Calculations on Sr3Bi2As2 (Fdd2) (temperature: 300) with PET-OMAD, anharmonic (SCPH), on a structure that the potential relaxed and DFT didn't yield a lowest static mode wavenumber in the superlattice at room temperature from SCPH using a machine-learned force field of 8 cm⁻¹, a static ω of the softest cell-doubling phonon (T = 300 K, SCPH, ML potential) of 8 cm⁻¹, a static-limit frequency of the softest q = 0 optical phonon (if polar) at room temperature from SCPH with a machine-learned force field of 24 cm⁻¹, a lattice anharmonicity σ for thermal plus zero-point displacements at room temperature by SCPH with a machine-learning force field of 0.33, a vibrational free energy F_vib at room temperature (SCPH, ML potential) of -68.6 meV per atom and a dynamical stabilization temperature (SCPH, machine-learned potential) of 0.0 K.